First-principles data

Q: What does r²SCAN give for neutral Ru on the Ir site in Ru3Ir2Cu2Al3 in P-1, no. 2 (30-atom cell)?
A: The average outward relaxation of the first-neighbor shell around the defect is -0.002 Å and the displacement d_max of the most displaced host atom is 0.023 Å.

Q: What does GW (G₀W₀@r²SCAN) give for Li5CuO4 in C2/m, no. 12?
A: The median energy of optical excitations is 7.041 eV.

Task: estimate the MS-B86bl result for Ce2U2B3C5 in Pmm2, no. 25.
Answer: calculated energy band gap 0.00 eV

Q: What does AM05 give for YbNi2Ge2 in I4/mmm?
A: The DOS within ~0.4 eV of E_F is 0.639 states/eV per atom.

Task: estimate the PET-OMat-S (machine-learned potential) result for CoAl2Si2 in C2/m, no. 12.
Answer: minimum optical phonon frequency ω_min at the Γ point (imaginary modes negative) 98.56 cm-1

Task: estimate the vdW-DF-cx result for neutral interstitial Ca in CaBiBS4 in P-1, no. 2 (28-atom cell, from the pure elements).
Answer: energy of formation -2.11 eV

Task: estimate the PET-MAD-S 1.6 (machine-learned potential) result for a neutral La vacancy (site 3 of 5) in La14YAl in P4/mmm (32-atom cell, from the pure elements).
Answer: energy of formation 1.36 eV

Task: estimate the PBEsol result for a substitutional Mo impurity at the Sc site in LaSc2O4 in I41/amd, no. 141 (1 in 8).
Answer: energy of substitution 4.36 eV

Q: What does SG4 give for Ge substituting for Ta in 1T-TaS2 in P-3m1 (1 in 9)?
A: The DOS within ~0.4 eV of E_F is 0.389 states/eV per atom.

Q: What does BLYP give for BaGa2Ge2 in P-3m1, no. 164?
A: The DOS within ~0.4 eV of E_F is 0.367 states/eV per atom.

Q: What does r²SCAN give for the (11-20) surface of BaSrCu2Si2 in P-3m1 (4.1 Å film)?
A: The E_vac − E_F is 2.80 eV.

Task: estimate the PBEsol result for a (11-20) film of Rb2YScS4 (about 8 Å thick, with Na for the outermost Rb).
Answer: average nearest-neighbor distance 2.617 Å, thickness between the outermost atoms 7.327 Å and distance from a substituent to the closest unsubstituted atom of the slab 2.692 Å